Simulation summary

We ran DFT (LDA) on YScGa2N4 (P4mm) and found that its calculated smallest direct gap is 0.416 eV.
When hexagonal SiSn (P-6m2) (-1.6% (0001) biaxial strain) is calculated with PBE0, the calculated smallest direct gap is 1.643 eV.